First-principles data

According to TASK on r2SCAN geometries, rutile GeO<sub>2</sub> (P42/mnm) with Hf/(Hf+Ge) = 4.17% (1.5×10²¹ cm⁻³) (neutral dopants in a periodic supercell, undoped r2SCAN lattice parameters, without SOC) (remark: not checked against measurements) has a mean energy of the second-lowest Hf d level in the conduction band above the valence band edge of 6.39 eV, a bottom of the second-lowest hafnium d level in the conduction band above the valence band edge of 6.12 eV, a highest energy of the second Hf d-like level from the bottom in the conduction band above the top of the valence band of 6.70 eV, an occupancy of the next-lowest Hf d level in the conduction band of 0.0 % and a Hf-projected weight of the second-lowest Hf d level within the conduction band of 35 %.